Simulation summary

Within r²SCAN, intermetallic Ti$_{4}$TlIn$_{3}$Sn$_{4}$ (space group No. 8) (remark: doubtful: the cell and its end members may not have kept one structure) is found to have an energy of mixing from TiInSn and TiTlSn in the Cmcm structure of 25.18 meV/atom.